First-principles data

Formula & Space group & Case & Functional & Remark & Result \\
\hline
a free-standing (101) film of 6 cation layers cut from tetragonal (P42/nmc) HfO2 & - & indexed on a 3.6 × 3.6 × 5.2 Å cell, bare, doped with 1 Zr for Hf per 45 Å² cell, dopants in the outermost cation layer & r2SCAN+rVV10 & this method missed its lab check; the doped film is only metastable; the doped film is only metastable with the dopants in the middle & segregation energy from the film's middle (negative if favorable) -0.134 eV per Zr \\
H-covered Si0.5Ge0.5(001)-2×1, strained to the lattice of Si (−2.0%) & - & reaction Ge2H6(g) + H* → GeH3* + GeH4(g) (exchange with a surface group; the molecule's Ge atom gives one of its own H atoms to the leaving group, and takes the surface's) at a surface Si atom, 2.36 nm² cell & RPBE//r2SCAN+rVV10 & not checked against measurements; one random arrangement of the alloy & adsorption energy before reaction, E(adsorbed) − E(separated) 0.38 eV; net reaction energy including product desorption, from separated reactants to separated products 0.03 eV; reaction energy from separated reactants to adsorbed products, before desorption 0.15 eV; product desorption energy -0.12 eV \\
bare Ru(0001) & - & inhibitor layer of 3-hexyne (bound by hexyne → C6H9* + ½ H2), 1.57 nm² cell & RPBE//r2SCAN+rVV10 & r2SCAN+rVV10 missed its lab check on layers' densities and losses & number of molecules per unit area at saturation (until sites run out or further molecules gain over 2.0 eV less than the first) 2.5 molecules per nm² \\
Au substituting for Si at the Σ5 (210)[001] symmetric tilt grain boundary in diamond-cubic Si & - & charge state q = 0, one solute per 0.99 nm² of boundary & DFT-PBEsol & not checked against measurements & impurity segregation energy from substitutional solution in bulk silicon, energetically most favourable site (negative if bound) -0.68 eV \\
4H-SiC & No. 186 & chlorine-oxygen pair (Cl$_{C}$–O$_{i}$), 4H polytype, charge -1, Cs symmetry, local vibrational mode: the only one found about its light atoms & DFT-r2SCAN & further local modes may be missing & harmonic frequency 1045 cm-1; harmonic LVM frequency with the defect's ¹⁶O replaced by ¹⁸O 1023 cm-1 \\
the reaction CpH* → (Cp)* + H* on Ni/Si-terminated NiSi(010) (axes b < a < c) & - & - & r2SCAN+rVV10//rev-vdW-DF2 & the same calculation in rev-vdW-DF2 missed its lab check & barrier height from the adsorbed reactant to the transition state 0.97 eV; transition-state energy relative to the gas-phase reactant -1.76 eV \\
gas-phase reaction GeCpCl3 → GeCl3 + Cp & - & - & PBE0-D3(BJ) & - & r$_{min}$(Ge–C), leaving ligand, reactant 1.958 angstrom; longest Ge-C contact to the leaving ligand before dissociation, in the reactant 3.584 angstrom; Σ(Wiberg-Mayer bond orders) to the leaving ligand 0.91; relaxed force constant of the bond that breaks 224 N/m; net charge on the dissociating ligand in the undissociated reactant from Bader analysis -0.24 e; electronic dissociation energy with fragments kept at their geometries in the reactant 308 kJ mol⁻¹ \\
the sublimation 1/2 Zn2(C6H14NO)2(Et)2(s) → ZnC8H19NO(g) (C6H14NO has SMILES CC([O-])CCN(C)C) & - & molecular crystal, space group P-1, 2 formula units per primitive cell & rev-vdW-DF2 & this method missed its lab check on differences between like compounds; the volume may be wrong, to judge by measurements & zero-point energy contribution to the sublimation enthalpy -3.9 kJ mol⁻¹ \\
thermal ALD of NiSi2 on Si-terminated NiSi2(111) from Ni(iPr-dad)2, then Si2Cl6, then H2 & - & doses: 10 Pa for 2 s then 100 Pa for 10 s then 100 Pa for 10 s, with 5 s purges, iPr-dad: 1,4-diisopropyl-1,4-diazabutadiene & a mean-field microkinetic model on r2SCAN+rVV10//rev-vdW-DF2 (worse than guessing on published processes) & this model missed its lab check; growth from the precursor alone may be false; the model has no sink for the precursor's carbon, so any that stays limits growth; no growth of NiSi2; that may be false, as this functional puts deposition too far uphill & net GPC (Ni, 100 °C) 0.00 atoms/nm²; net GPC (Si, 100 °C) 0.00 atoms/nm² \\
second transition state in the aqueous oxidation of the Si-As bond of SiH2(OH)-AsH2 (a cluster model of arsenic-doped silicon) by HO2⁻ & - & 3 further explicit waters, etchant at 1 mol/L, multistep oxidation; at this point: As-O forms, Si-As breaks, O-O breaks and H transfer & B3LYP-D4/C-PCM & - & Si(central)–As(leaving) bond length 2.630 angstrom; imaginary frequency (absolute value) 387 cm-1 \\
dried amorphous SiO2, with strained, exposed Si and 1.4 free OH per nm² & - & F atom (in C5HF6O2; bonded to C; one of 6 alike) of reacted hexafluoroacetylacetone (enol) (split into C5HF6O2 (on Si) and H (on O)), coverage 0.69 per nm² & PBEsol ΔSCF on r2SCAN+rVV10 geometries & not checked against measurements; one small patch, and a learned potential made the glass; the surface is metastable, as it has a lower form; other products may be lower & F 1s binding energy shift relative to F bonded to C in gas-phase hexafluoroacetylacetone (1.34 Å from its heavy neighbor) -0.87 eV \\
orthorhombic WO$_2$ & - & - & r2SCAN+rVV10//rev-vdW-DF2 & on a k-mesh that can miss the band edges & calculated bandgap 0.79 eV \\
w-GaN(0001) parallel-plate capacitor (NiAl(110) plates, shorted, V = 0) & - & t$_{FE}$ = 8 cation layers, NiAl (CsCl type) strained to match the FE, single domain, abrupt metal/FE interfaces & PBEsol on r2SCAN+rVV10 geometries & not checked against measurements; a band edge is near the Fermi level in r2SCAN+rVV10, so carriers may spill into the film & E$_⊥$ in the film (normal to the film plane, negative if opposing P) 4.2 MV/cm \\
zinc-blende GaAs & No. 216 & oxygen-vacancy pair (O$_{As}$–v$_{Ga}$), charge -1, spin 1/2, about Cs symmetry, nucleus: As with 3 Ga at 2.43 to 2.47 Å, with the most spin, mean of 2 alike & DFT-HSE06 & - & eQV_zz/h at the ⁷⁵As nucleus 52.8 MHz; EFG asymmetry parameter η 0.34; Voronoi atomic spin population ρ 0.274 electrons; net s-electron spin within the atom's projector augmented-wave sphere 0.020 electrons; atomic p spin population ρ$_p$ (PAW sphere) 0.137 electrons \\
indium gallium oxide (amorphous, 1 In per 1 Ga) & - & O atom (bonded to 3 In; to 4 In without the defect; 2.69 Å from the defect) at an O vacancy holding one H (charge -1; as H on metal; the missing O was bonded to 3 In; nearest metals In at 1.6 Å, In at 2.1 Å, Ga at 3.1 Å, In at 3.5 Å and In at 3.6 Å) & DFT-r2SCAN & not checked against measurements; a learned potential made the glass; it may ionize in a larger cell; metals trap two of the electrons, and in HSE06 such forms are almost never as stable as charge +1; without the cell's charged background, about 0.2 eV higher per unit of positive charge; with the core hole its sign may differ & initial-state O 1s core-level shift (CLS) from the mean O binding energy in the defect-free film -0.59 eV; defect-induced initial-state shift in the O 1s binding energy of the same atom -0.52 eV \\
Σ19 (32-50)[0001] symmetric tilt grain boundary in hcp Zr & - & - & DFT-PBEsol & the same calculation in r2SCAN missed its lab check; a lower structure may exist; may depend on the cell's size & GBE (grain boundary energy) 0.462 J m⁻² \\